Relaxed structures from a DFT study of interstitial H near the interface of amorphous Al2O3 on amorphous SiO2

They can include metastable forms and reference structures, such as a clean host or a free molecule. Learned potentials proposed many of the starting structures, and made any amorphous part.

A periodic cell (Al52HO148Si35, charge +1), relaxed in r2SCAN:
236
Lattice="11 0 0 0 11 0 0 0 24.3453" pbc="T T T"
Al 2.341 8.41 0.043
Al 5.345 0.995 0.13
Al 2.446 2.864 0.126
O 2.847 6.302 0.197
Si 7.087 7.361 0.272
O 0.989 1.922 0.41
O 4.144 8.704 0.377
O 4.016 2.11 0.502
Si 8.874 5.114 0.471
Al 5.97 4.745 0.576
O 2.317 10.289 0.609
Al 0.801 0.186 0.793
Al 10.469 2.772 0.91
O 7.62 4.311 1.187
O 6.016 6.477 1.174
Al 9.812 7.709 1.233
O 9.428 1.478 1.269
O 8.055 8.254 1.272
Al 3.775 10.022 1.602
O 5.111 0.167 1.734
O 9.521 5.996 1.722
O 1.768 7.95 1.666
O 2.565 3.639 1.772
Al 2.316 6.28 1.914
O 5.376 4.041 2.057
Al 4.11 2.891 2.174
O 10.847 3.526 2.47
O 0.545 10.796 2.543
Al 8.447 1.218 2.628
O 10.458 8.434 2.64
Al 5.363 6.693 2.898
Al 7.384 9.012 2.857
Al 1.189 9.117 2.884
O 7.473 10.762 2.863
Al 7.065 4.048 3.009
O 1.162 5.518 3.032
O 5.793 8.355 2.993
O 7.008 2.216 3.061
Al 10.232 5.096 3.107
Al 1.463 3.643 3.196
O 3.613 6.397 3.159
O 2.982 9.788 3.156
Al 5.858 0.814 3.282
O 4.313 1.92 3.633
O 8.665 4.338 3.771
O 6.247 5.507 3.922
Al 0.209 0.786 3.955
O 1.478 1.982 4.014
O 9.523 1.341 4.057
O 8.353 8.239 4.108
Al 10.152 7.871 4.35
O 2.713 3.996 4.424
O 10.173 6.133 4.548
O 0.909 8.476 4.535
O 5.429 10.625 4.552
Al 2.877 5.708 4.717
Al 3.753 10.166 4.669
Al 3.054 2.266 4.986
Al 9.275 2.282 5.536
Al 9.072 5.01 5.489
O 0.151 10.796 5.485
O 2.918 0.448 5.581
O 10.582 3.484 5.637
O 3.459 8.687 5.617
Al 6.091 5.801 5.732
O 4.27 5.644 5.776
Al 7.748 8.027 5.773
O 6.602 1.516 5.952
O 7.856 6.228 5.97
Al 1.784 8.248 6.001
Al 6.445 10.839 6.014
O 1.831 6.498 6.148
O 7.9 9.844 6.1
O 8.223 3.534 6.201
O 5.997 7.598 6.222
O 9.807 8.274 6.235
Al 9.602 10.29 6.482
Al 1.523 0.095 6.574
O 3.352 2.897 6.696
O 9.44 1.084 6.822
Al 4.631 8.443 6.893
Al 6.832 2.864 6.957
O 5.914 4.384 6.997
O 5.462 9.979 7.127
Al 4.145 4.514 7.196
O 9.875 5.424 7.236
Al 10.722 3.882 7.328
O 1.629 9.476 7.369
Al 9.889 7.136 7.624
O 1.17 1.356 7.74
O 1.361 4.211 7.786
Al 1.75 5.919 7.903
Al 2.369 2.772 8.283
O 3.472 5.936 8.259
O 9.963 10.216 8.253
Al 10.434 1.094 8.393
H 8.714 5.033 8.401
O 0.464 7.087 8.471
O 3.963 8.766 8.527
O 9.986 2.87 8.602
O 6.756 2.447 8.677
O 8.541 7.7 8.678
O 4.006 3.666 8.941
Al 5.632 9.746 8.879
Al 2.414 9.417 9.009
O 7.265 10.528 9.045
Al 8.657 9.473 9.248
O 8.252 4.936 9.27
O 4.993 0.292 9.531
Al 5.703 3.633 9.466
Al 7.23 6.536 9.586
O 6.187 8.184 9.725
O 5.744 5.373 9.774
Al 6.664 1.011 9.993
O 1.819 2.697 9.995
Al 8.98 3.362 10.001
Al 3.773 5.39 10.024
O 2.463 10.851 10.01
O 1.725 5.54 10.131
O 10.896 0.797 10.219
Al 0.648 6.954 10.26
O 1.916 8.246 10.337
O 8.465 1.567 10.475
Al 1.61 1.198 10.898
O 9.083 9.955 10.871
O 5.947 2.671 10.954
O 10.332 4.028 11.037
Al 4.162 10.918 11.026
Si 9.552 0.452 11.118
O 4.149 6.84 11.149
O 10.201 7.288 11.104
Al 1.405 4.012 11.223
O 7.547 6.881 11.306
Al 5.746 7.816 11.415
O 3.373 4.254 11.549
Si 3.031 7.978 11.546
O 4.058 9.22 11.559
O 6.025 0.155 11.686
O 8.033 3.892 11.788
O 3.175 0.952 12.059
Si 8.96 7.149 12.134
O 0.967 2.223 12.321
Si 6.617 3.229 12.337
Si 9.543 4.352 12.455
O 0.997 5.026 12.644
O 9.847 0.776 12.66
O 2.121 7.481 12.766
O 5.584 4.285 13.009
O 9.282 5.815 13.01
O 6.049 8.282 13.022
Si 3.939 4.212 13.089
O 8.693 8.322 13.196
Si 6.335 0.479 13.263
O 6.977 1.986 13.295
Si 10.742 1.939 13.374
O 9.88 3.29 13.588
Si 1.785 6.064 13.578
Si 3.473 1.224 13.66
O 3.528 2.828 13.842
O 3.257 5.424 13.932
Si 7.289 8.763 13.913
O 4.897 0.55 14.003
O 7.278 10.402 13.989
O 2.396 0.424 14.533
O 0.831 6.471 14.791
O 0.089 1.47 14.854
O 7.197 8.081 15.357
Si 1.218 0.623 15.63
Si 0.071 6.57 16.211
O 0.613 10.245 16.159
O 9.877 5.486 16.418
O 10.403 8.031 16.429
O 1.804 1.441 16.852
Si 6.958 7.981 16.947
O 1.209 6.338 17.314
O 5.488 7.388 17.278
Si 10.812 9.36 17.255
O 7.153 9.521 17.485
O 8.213 1.296 17.614
O 7.896 6.813 17.554
O 1.746 3.81 17.747
Si 8.911 5.575 17.738
O 8.221 4.094 17.931
O 9.575 10.14 17.917
O 3.254 8.367 17.952
Si 8.085 10.713 18.126
Si 1.881 2.283 18.204
Si 1.939 5.308 18.3
O 3.503 5.739 18.267
Si 4.29 7.17 18.316
O 0.727 8.954 18.509
Si 8.043 2.617 18.604
O 3.319 2.029 18.901
O 9.824 6.053 18.988
Si 2.233 9 19.031
O 6.554 2.366 19.236
O 0.767 1.753 19.278
O 2.63 10.526 19.285
O 7.459 10.911 19.628
O 1.212 5.323 19.756
Si 3.371 0.787 19.945
O 9.088 2.53 19.863
O 4.768 7.288 19.879
O 4.897 0.4 20.16
Si 6.381 1.023 20.155
Si 10.739 5.774 20.294
O 2.365 8.099 20.366
Si 0.828 1.376 20.875
O 9.85 4.729 21.134
Si 3.687 7.501 21.079
O 2.427 1.209 21.23
O 0.012 0.067 21.342
Si 9.617 3.168 21.268
O 10.978 6.925 21.358
O 6.578 1.429 21.681
O 0.071 2.56 21.672
O 3.376 6.17 21.926
O 4.274 8.617 22.085
O 9.826 8.984 22.183
O 8.539 2.914 22.449
Si 10.953 7.894 22.628
Si 10.066 10.524 22.567
O 8.668 0.315 22.706
Si 7.69 1.587 22.824
O 1.458 8.394 22.938
O 2.448 4.038 23.246
Si 3.404 5.325 23.301
Si 5.038 9.13 23.375
O 5.148 10.7 23.381
O 6.434 8.318 23.537
O 4.929 4.847 23.596
O 7.986 6.182 23.922
O 10.745 10.488 24.019
O 10.449 7.309 24.057
O 6.856 1.776 24.198
O 9.988 4.138 24.283

A periodic cell (Al52HO148Si35, charge -1), relaxed in r2SCAN:
236
Lattice="11 0 0 0 11 0 0 0 24.3453" pbc="T T T"
Al 2.181 8.857 0.037
Al 2.509 2.817 0.126
Al 5.44 1.002 0.159
O 0.972 1.977 0.298
Si 7.072 7.385 0.305
O 4.009 8.854 0.317
O 3.051 6.061 0.365
O 4.12 2.123 0.48
Si 8.845 5.142 0.473
Al 5.954 4.771 0.626
O 2.262 10.546 0.697
Al 0.577 0.34 0.918
Al 10.528 2.845 0.901
O 7.613 4.326 1.188
O 6.025 6.491 1.215
Al 9.85 7.714 1.22
O 8.101 8.291 1.23
O 9.69 1.37 1.299
O 1.816 8.066 1.586
Al 3.774 10.143 1.632
O 9.517 6.014 1.704
O 5.167 0.216 1.77
O 2.575 3.459 1.809
Al 2.379 6.403 1.927
O 5.382 4.038 2.089
Al 4.157 2.845 2.197
O 10.87 3.533 2.478
Al 8.555 1.232 2.625
O 10.53 8.443 2.606
O 0.549 10.838 2.641
Al 7.443 9.056 2.824
O 7.553 10.799 2.832
O 1.174 5.538 2.885
O 5.84 8.431 2.873
Al 1.236 9.168 2.9
O 7.101 2.241 3.012
Al 7.081 4.087 3.049
Al 5.392 6.769 2.973
Al 10.26 5.122 3.087
Al 1.512 3.702 3.21
O 3.627 6.521 3.243
O 3.021 9.849 3.181
Al 5.951 0.849 3.352
O 4.396 1.945 3.691
O 8.693 4.385 3.756
O 6.25 5.528 3.942
Al 0.275 0.851 4.05
O 8.434 8.273 4.039
O 9.58 1.38 4.067
O 1.536 2.053 4.074
Al 10.226 7.887 4.34
O 2.778 4.089 4.431
O 10.242 6.15 4.514
O 0.981 8.483 4.514
O 5.499 10.623 4.574
Al 3.813 10.196 4.709
Al 2.992 5.782 4.821
Al 3.114 2.335 5.036
Al 9.129 5.034 5.508
O 0.241 10.818 5.517
O 2.992 0.496 5.609
Al 9.276 2.293 5.562
O 10.599 3.495 5.617
O 3.49 8.723 5.633
Al 7.786 8.063 5.684
Al 6.171 5.856 5.806
O 6.022 7.723 5.846
O 6.758 1.484 5.875
O 4.334 5.79 5.914
O 7.934 6.293 5.914
Al 1.817 8.283 6.021
O 1.873 6.53 6.147
O 7.991 9.847 6.068
Al 6.518 10.812 6.062
O 8.249 3.555 6.204
O 9.926 8.312 6.191
Al 9.681 10.282 6.5
Al 1.608 0.12 6.617
O 3.41 2.956 6.732
O 9.497 1.082 6.812
O 5.931 4.312 6.849
Al 4.723 8.373 6.858
Al 6.852 2.83 6.954
O 9.969 5.477 7.172
O 5.569 9.898 7.162
Al 10.751 3.928 7.309
Al 4.241 4.561 7.308
O 1.661 9.499 7.376
Al 9.953 7.162 7.592
O 1.227 1.392 7.743
O 1.4 4.224 7.756
Al 1.78 5.929 7.907
H 6.42 6.445 7.926
Al 2.424 2.817 8.294
O 3.469 5.944 8.331
O 10.007 10.245 8.268
Al 10.485 1.115 8.382
O 0.527 7.123 8.445
O 3.979 8.715 8.482
O 6.605 2.346 8.619
O 10.045 2.888 8.555
O 8.66 7.764 8.647
Al 5.661 9.653 8.948
O 4.182 3.754 9.009
Al 2.452 9.394 9.016
O 7.273 10.526 9.064
O 7.763 4.583 9.341
Al 7.294 6.511 9.29
Al 8.688 9.499 9.27
O 4.946 0.202 9.509
Al 6.029 3.839 9.572
O 6.199 8.161 9.803
Al 6.576 1.036 9.937
Al 8.949 3.38 9.854
O 1.833 2.736 9.978
O 2.429 10.876 9.956
Al 3.731 5.355 10.109
O 1.667 5.507 10.134
O 10.883 0.866 10.21
Al 0.684 6.981 10.237
O 5.603 5.487 10.254
O 8.436 1.635 10.428
O 1.898 8.287 10.356
Al 1.599 1.224 10.853
O 9.104 10.026 10.88
O 6.014 2.689 10.988
O 10.132 4.039 11.048
Al 4.104 10.913 11.022
Si 9.516 0.54 11.091
O 7.722 6.722 11.083
O 10.273 7.371 11.087
Al 1.381 4.011 11.243
O 3.963 6.898 11.178
Al 5.816 7.147 11.242
O 3.278 4.218 11.628
Si 2.956 8.071 11.649
O 5.907 0.159 11.665
O 3.765 9.405 11.832
O 3.135 1.052 11.996
Si 8.991 7.128 12.027
O 7.872 3.97 12.197
O 0.923 2.264 12.285
Si 6.536 3.138 12.472
Si 9.419 4.371 12.508
O 9.78 0.873 12.641
O 0.947 5.024 12.636
O 2.01 7.499 12.823
O 5.978 7.835 12.842
O 9.361 5.881 13.004
O 8.567 8.287 13.07
Si 6.185 0.377 13.246
Si 3.792 4.137 13.177
O 5.42 4.087 13.184
O 6.911 1.835 13.367
Si 10.71 1.998 13.356
Si 3.343 1.2 13.617
Si 1.716 6.062 13.566
O 9.93 3.37 13.65
Si 7.101 8.527 13.742
O 3.277 2.784 13.941
O 6.968 10.152 13.918
O 4.761 0.553 14.004
O 3.164 5.401 13.991
O 2.27 0.312 14.429
O 0.036 1.46 14.835
O 0.774 6.435 14.807
O 7.065 7.899 15.245
Si 1.147 0.563 15.56
O 0.535 10.198 16.132
Si 0.052 6.506 16.22
O 9.878 5.404 16.444
O 10.374 7.956 16.485
O 1.792 1.349 16.792
Si 6.921 7.894 16.838
O 1.202 6.272 17.321
O 5.47 7.329 17.295
Si 10.796 9.307 17.255
O 7.169 9.45 17.343
O 7.868 6.749 17.491
O 8.189 1.234 17.574
O 1.775 3.728 17.728
Si 8.892 5.534 17.733
O 9.564 10.082 17.936
O 8.215 4.045 17.954
O 3.249 8.307 17.971
Si 8.061 10.634 18.048
Si 1.907 2.186 18.138
Si 1.933 5.229 18.286
O 3.493 5.676 18.293
Si 4.283 7.108 18.338
O 0.736 8.939 18.508
Si 8.057 2.547 18.58
O 3.359 1.919 18.809
O 9.79 6.064 18.985
Si 2.233 8.937 19.052
O 0.819 1.66 19.247
O 6.589 2.298 19.259
O 2.658 10.447 19.352
O 7.428 10.798 19.549
O 1.172 5.226 19.728
O 9.134 2.434 19.813
Si 3.407 0.742 19.923
O 4.76 7.229 19.902
Si 6.421 0.934 20.146
O 4.925 0.361 20.174
Si 10.719 5.726 20.27
O 2.356 8.015 20.375
Si 0.899 1.368 20.861
O 9.788 4.684 21.069
Si 3.698 7.482 21.12
O 2.499 1.24 21.201
Si 9.642 3.114 21.208
O 0.14 0.06 21.421
O 0.015 6.829 21.374
O 0.125 2.578 21.591
O 6.693 1.272 21.673
O 3.425 6.196 22.034
O 4.297 8.684 22.023
O 9.917 8.949 22.135
O 8.595 2.832 22.4
Si 0.007 7.834 22.614
Si 10.183 10.46 22.602
O 8.8 0.259 22.764
Si 7.783 1.501 22.821
O 1.504 8.385 22.905
O 2.566 3.968 23.218
Si 3.511 5.263 23.366
Si 4.995 9.177 23.365
O 5.181 10.742 23.376
O 5.066 4.795 23.536
O 6.359 8.327 23.591
O 7.979 6.224 23.925
O 10.497 7.288 24.045
O 10.846 10.34 24.07
O 6.995 1.692 24.211
O 9.934 4.144 24.264

A periodic cell (Al52HO148Si35, charge +1), relaxed in HSE06:
236
Lattice="11 0 0 0 11 0 0 0 24.3453" pbc="T T T"
Al 5.352 1.006 0.126
Al 2.446 2.863 0.138
Al 2.317 8.446 0.057
O 2.851 6.292 0.223
Si 7.077 7.369 0.298
O 0.98 1.933 0.416
O 4.117 8.733 0.38
O 4.022 2.114 0.507
Si 8.856 5.119 0.487
Al 5.957 4.761 0.597
O 2.28 10.305 0.623
Al 0.759 0.204 0.809
Al 10.465 2.779 0.925
O 7.603 4.322 1.203
O 6.005 6.488 1.196
Al 9.805 7.708 1.244
O 9.457 1.464 1.301
O 8.051 8.254 1.293
Al 3.751 10.057 1.597
O 5.106 0.179 1.733
O 9.519 5.996 1.727
O 1.768 7.96 1.676
O 2.564 3.621 1.785
Al 2.32 6.296 1.928
O 5.37 4.043 2.071
Al 4.111 2.886 2.182
O 10.847 3.536 2.479
Al 8.448 1.216 2.642
O 10.461 8.431 2.646
O 0.533 10.804 2.561
Al 5.363 6.696 2.921
Al 7.385 9.016 2.874
Al 1.185 9.128 2.89
O 7.467 10.766 2.87
Al 7.059 4.051 3.018
O 1.166 5.52 3.033
O 5.806 8.349 3.024
O 7.007 2.217 3.057
Al 10.228 5.098 3.115
Al 1.465 3.651 3.201
O 3.613 6.406 3.177
O 2.978 9.809 3.156
Al 5.857 0.817 3.284
O 4.309 1.92 3.641
O 8.66 4.342 3.777
O 6.242 5.502 3.935
Al 0.203 0.797 3.97
O 1.468 1.994 4.028
O 9.516 1.343 4.074
O 8.364 8.249 4.117
O 2.713 4.002 4.431
Al 10.155 7.871 4.356
O 0.908 8.485 4.542
O 10.171 6.134 4.552
O 5.427 10.638 4.558
Al 2.885 5.709 4.727
Al 3.75 10.186 4.667
Al 3.045 2.274 4.991
Al 9.26 2.286 5.548
Al 9.07 5.01 5.494
O 0.149 10.8 5.494
O 2.91 0.459 5.584
O 10.562 3.492 5.644
O 3.462 8.705 5.614
Al 6.093 5.803 5.742
O 4.273 5.647 5.788
Al 7.755 8.028 5.777
O 6.635 1.514 5.945
O 7.855 6.231 5.972
Al 1.792 8.258 6.001
Al 6.455 10.842 6.013
O 1.841 6.51 6.148
O 7.904 9.844 6.103
O 8.217 3.541 6.213
O 6.003 7.601 6.224
O 9.805 8.271 6.241
Al 9.602 10.295 6.486
Al 1.521 0.1 6.58
O 3.344 2.905 6.701
O 9.444 1.088 6.828
Al 4.641 8.46 6.88
Al 6.827 2.861 6.957
O 5.909 4.378 6.998
O 5.473 9.988 7.13
Al 4.143 4.515 7.204
O 9.865 5.425 7.245
Al 10.708 3.884 7.333
O 1.639 9.482 7.371
Al 9.886 7.134 7.626
O 1.17 1.36 7.744
O 1.348 4.214 7.785
Al 1.746 5.919 7.898
Al 2.36 2.782 8.283
O 3.461 5.925 8.263
O 9.959 10.22 8.252
Al 10.435 1.098 8.392
H 8.714 5.024 8.414
O 0.462 7.079 8.473
O 3.972 8.766 8.514
O 9.982 2.87 8.607
O 6.736 2.435 8.67
O 8.543 7.699 8.681
O 4.006 3.665 8.943
Al 5.635 9.737 8.882
Al 2.427 9.416 9.008
O 7.263 10.52 9.056
Al 8.659 9.472 9.246
O 8.249 4.926 9.277
O 4.994 0.278 9.534
Al 5.705 3.632 9.463
Al 7.232 6.531 9.586
O 6.188 8.172 9.721
O 5.744 5.371 9.766
Al 6.658 1.007 9.991
O 1.822 2.697 9.996
Al 8.984 3.357 10.011
Al 3.77 5.38 10.019
O 2.465 10.846 10.011
O 1.721 5.537 10.138
O 10.899 0.797 10.211
Al 0.649 6.951 10.261
O 1.922 8.24 10.328
O 8.466 1.562 10.461
Al 1.612 1.195 10.893
O 5.961 2.671 10.949
O 9.095 9.955 10.862
O 10.334 4.021 11.042
Al 4.162 10.909 11.027
Si 9.554 0.452 11.104
O 4.15 6.833 11.139
O 10.205 7.284 11.108
Al 1.41 4.011 11.225
O 7.551 6.876 11.302
Al 5.745 7.8 11.404
O 3.376 4.253 11.547
Si 3.033 7.967 11.535
O 4.058 9.208 11.548
O 6.014 0.158 11.687
O 8.043 3.874 11.799
O 3.175 0.94 12.058
Si 8.961 7.141 12.132
O 0.967 2.209 12.316
Si 6.623 3.218 12.338
Si 9.551 4.343 12.46
O 9.839 0.78 12.643
O 1.001 5.013 12.65
O 2.125 7.466 12.752
O 5.586 4.269 13.006
O 9.282 5.806 13.003
O 6.042 8.266 13.008
Si 3.942 4.203 13.085
O 8.68 8.307 13.195
Si 6.326 0.472 13.262
O 6.972 1.975 13.296
Si 10.741 1.927 13.364
O 9.894 3.284 13.592
Si 1.793 6.056 13.572
Si 3.473 1.218 13.656
O 3.528 2.821 13.832
O 3.264 5.415 13.927
Si 7.273 8.749 13.903
O 4.894 0.548 14.005
O 7.262 10.385 13.978
O 2.398 0.419 14.529
O 0.079 1.434 14.836
O 0.847 6.472 14.785
O 7.165 8.07 15.346
Si 1.221 0.62 15.621
Si 0.09 6.571 16.205
O 0.64 10.245 16.177
O 9.896 5.491 16.411
O 10.43 8.033 16.425
O 1.798 1.475 16.818
Si 6.957 7.973 16.938
O 1.228 6.335 17.302
O 5.495 7.385 17.3
Si 10.831 9.357 17.259
O 7.898 6.801 17.523
O 7.173 9.511 17.464
O 8.221 1.288 17.587
Si 8.918 5.573 17.72
O 1.744 3.815 17.762
O 8.236 4.088 17.902
O 9.588 10.137 17.907
O 3.266 8.357 17.969
Si 8.096 10.707 18.103
Si 1.884 2.283 18.186
Si 1.942 5.312 18.304
O 3.506 5.734 18.279
Si 4.297 7.16 18.334
O 0.74 8.95 18.515
Si 8.053 2.611 18.572
O 3.325 2.022 18.868
O 9.815 6.062 18.976
Si 2.245 8.997 19.039
O 6.567 2.365 19.205
O 0.78 1.731 19.253
O 2.641 10.522 19.278
O 7.46 10.91 19.596
O 1.2 5.347 19.749
O 9.098 2.526 19.827
Si 3.378 0.791 19.92
O 4.771 7.27 19.896
O 4.904 0.41 20.128
Si 6.388 1.025 20.122
Si 10.725 5.783 20.285
O 2.38 8.108 20.381
Si 0.841 1.381 20.854
O 9.832 4.727 21.102
Si 3.694 7.497 21.094
O 2.439 1.22 21.203
Si 9.621 3.165 21.231
O 0.026 0.085 21.35
O 10.959 6.915 21.369
O 6.586 1.421 21.649
O 0.085 2.58 21.623
O 3.376 6.175 21.95
O 4.29 8.612 22.093
O 9.841 8.995 22.165
O 8.554 2.893 22.412
Si 10.942 7.893 22.631
Si 10.073 10.53 22.558
O 8.669 0.306 22.689
Si 7.693 1.578 22.792
O 1.446 8.38 22.952
O 2.456 4.038 23.263
Si 3.404 5.329 23.323
Si 5.028 9.141 23.387
O 5.13 10.709 23.387
O 4.929 4.855 23.611
O 6.423 8.336 23.576
O 7.967 6.188 23.945
O 10.737 10.495 24.013
O 10.42 7.326 24.058
O 6.865 1.768 24.167
O 9.951 4.128 24.297

A periodic cell (Al52HO148Si35, charge +1), relaxed in HSE06:
236
Lattice="11 0 0 0 11 0 0 0 24.3453" pbc="T T T"
Al 2.364 8.428 0.034
Al 5.366 1.017 0.109
Al 2.482 2.889 0.13
O 2.879 6.328 0.215
Si 7.111 7.41 0.275
O 1.014 1.958 0.386
O 4.16 8.736 0.358
O 4.055 2.138 0.503
Si 8.891 5.159 0.471
Al 5.995 4.809 0.6
O 2.328 10.312 0.6
Al 0.816 0.225 0.768
Al 10.502 2.817 0.895
O 7.641 4.359 1.198
O 6.048 6.538 1.199
Al 9.85 7.751 1.218
O 9.472 1.516 1.26
O 8.093 8.302 1.259
Al 3.8 10.067 1.572
O 5.148 0.197 1.723
O 9.546 6.043 1.71
O 1.843 8 1.677
O 2.608 3.657 1.77
Al 2.373 6.333 1.933
O 5.418 4.075 2.073
Al 4.151 2.923 2.172
O 10.894 3.568 2.453
O 0.605 10.868 2.531
Al 8.496 1.273 2.62
O 10.522 8.506 2.598
Al 7.436 9.081 2.832
O 7.506 10.827 2.826
Al 5.418 6.763 2.926
Al 1.262 9.194 2.858
Al 7.103 4.102 3.022
O 1.196 5.553 2.992
O 5.854 8.423 3.016
O 7.062 2.262 3.121
Al 10.29 5.149 3.078
Al 1.513 3.701 3.188
O 3.669 6.453 3.186
O 3.061 9.876 3.153
Al 5.908 0.849 3.259
O 4.36 1.953 3.625
O 8.718 4.4 3.752
Al 0.275 0.859 3.939
O 6.296 5.562 3.936
O 9.583 1.405 4.033
O 1.532 2.058 4.026
O 8.427 8.354 4.085
Al 10.224 7.96 4.309
O 2.781 4.061 4.404
O 10.214 6.224 4.49
O 0.995 8.532 4.492
O 5.526 10.778 4.646
Al 2.984 5.75 4.75
Al 3.841 10.274 4.664
Al 3.114 2.339 4.992
Al 9.124 5.114 5.445
Al 9.342 2.401 5.477
O 0.232 10.863 5.454
O 2.981 0.528 5.586
O 10.63 3.602 5.586
O 3.542 8.795 5.611
Al 6.157 5.876 5.75
Al 7.773 8.137 5.721
O 4.34 5.69 5.831
O 7.927 6.347 5.955
Al 1.87 8.333 5.96
O 8.257 3.621 6.149
O 1.933 6.582 6.136
O 6.039 7.678 6.142
O 7.957 9.94 6.108
O 9.938 8.401 6.168
Al 6.487 10.953 6.169
Al 9.673 10.396 6.416
O 6.53 1.603 6.452
Al 1.586 0.153 6.569
O 9.503 1.187 6.736
O 3.411 2.984 6.696
Al 4.696 8.496 6.891
O 6.017 4.544 7.055
O 9.975 5.543 7.146
Al 6.969 3.07 7.157
O 5.586 9.955 7.236
Al 10.766 3.973 7.285
Al 4.261 4.539 7.265
O 1.692 9.526 7.348
Al 10.087 7.251 7.515
O 1.22 1.44 7.697
O 1.4 4.263 7.757
Al 1.846 5.952 7.865
H 8.775 5.225 8.211
O 10.053 10.377 8.184
Al 10.493 1.21 8.33
Al 2.418 2.828 8.261
O 3.526 5.877 8.338
O 9.961 2.951 8.509
O 0.586 7.111 8.458
O 3.991 8.741 8.533
O 8.819 7.908 8.604
O 7.092 2.933 8.956
O 4.114 3.605 8.973
Al 2.437 9.409 9.014
Al 5.693 9.6 8.979
O 8.284 5.192 9.063
Al 8.861 9.61 9.233
O 7.306 10.397 9.251
Al 7.673 6.825 9.428
O 5.056 0.157 9.642
O 6.238 7.896 9.591
Al 8.748 3.368 9.771
Al 5.672 3.62 9.807
O 1.838 2.74 9.956
O 2.466 10.888 9.953
Al 3.661 5.356 10.146
O 10.904 0.921 10.164
O 1.72 5.492 10.167
Al 6.668 0.763 10.337
Al 0.706 6.942 10.273
O 1.898 8.28 10.349
O 5.567 5.28 10.359
O 8.414 1.474 10.562
Al 1.613 1.239 10.842
O 9.331 9.948 10.854
O 9.96 3.987 10.966
Si 9.633 0.482 11.121
O 5.854 2.428 11.115
O 3.993 6.893 11.12
O 10.279 7.261 11.138
Al 4.071 10.87 11.071
O 7.742 6.731 11.163
Al 5.835 6.989 11.226
Al 1.418 3.966 11.273
Si 2.957 8.034 11.638
O 3.286 4.172 11.654
O 3.757 9.36 11.848
O 5.941 10.977 11.829
O 3.119 1.01 12.036
O 7.724 3.873 12.009
Si 9.032 7.072 12.135
O 0.922 2.312 12.246
Si 9.282 4.268 12.419
Si 6.465 3.017 12.543
O 0.901 4.984 12.615
O 9.964 0.733 12.664
O 2.005 7.411 12.765
O 6.011 7.806 12.769
O 9.25 5.742 13.02
O 8.588 8.235 13.143
O 5.386 4.001 13.234
Si 3.755 4.081 13.229
Si 10.738 1.99 13.349
Si 6.173 0.285 13.406
O 6.909 1.753 13.446
O 9.761 3.243 13.538
Si 1.664 6.012 13.568
Si 3.305 1.142 13.671
Si 7.087 8.442 13.78
O 3.236 2.728 13.966
O 3.109 5.348 14.001
O 6.955 10.059 14.048
O 4.727 0.513 14.078
O 2.212 0.256 14.436
O 0.109 1.598 14.848
O 0.709 6.433 14.768
O 7.004 7.769 15.239
Si 1.124 0.596 15.592
O 0.4 10.292 16.145
Si 0.007 6.521 16.206
O 9.827 5.432 16.42
O 10.361 7.986 16.442
O 1.853 1.353 16.784
Si 6.873 7.855 16.843
O 1.171 6.273 17.278
O 5.415 7.299 17.261
Si 10.733 9.326 17.258
O 7.121 9.424 17.291
O 7.819 6.73 17.51
O 8.158 1.203 17.561
O 1.71 3.743 17.702
Si 8.852 5.518 17.724
O 8.193 4.021 17.909
O 3.207 8.298 17.933
O 9.486 10.028 17.975
Si 7.992 10.607 18.039
Si 1.88 2.212 18.128
Si 1.881 5.239 18.269
O 3.441 5.674 18.284
Si 4.233 7.099 18.308
O 0.714 8.96 18.472
Si 8.014 2.531 18.55
O 3.312 1.991 18.847
O 9.751 6.049 18.968
Si 2.215 8.975 19.003
O 0.764 1.662 19.189
O 6.533 2.291 19.194
O 2.644 10.491 19.234
O 7.321 10.784 19.516
O 1.125 5.259 19.709
O 9.065 2.445 19.806
Si 3.346 0.764 19.903
O 4.731 7.248 19.86
Si 6.351 0.953 20.11
O 4.855 0.389 20.19
Si 10.672 5.74 20.264
O 2.354 8.108 20.363
Si 0.812 1.363 20.799
O 9.745 4.695 21.063
Si 3.679 7.506 21.07
O 2.398 1.189 21.174
Si 9.601 3.124 21.188
O 10.979 0.092 21.326
O 10.967 6.846 21.368
O 0.095 2.599 21.54
O 6.638 1.342 21.623
O 3.382 6.191 21.942
O 4.306 8.618 22.061
O 9.886 8.961 22.151
O 8.596 2.819 22.411
Si 10.982 7.854 22.609
Si 10.086 10.498 22.555
O 8.661 0.221 22.735
Si 7.717 1.519 22.788
O 1.484 8.353 22.931
O 2.49 4.063 23.258
Si 3.431 5.356 23.317
Si 5.047 9.154 23.352
O 5.122 10.723 23.371
O 6.452 8.365 23.544
O 4.958 4.898 23.62
O 7.987 6.218 23.928
O 10.466 7.311 24.048
O 10.784 10.487 23.998
O 6.883 1.758 24.151
O 9.98 4.168 24.273
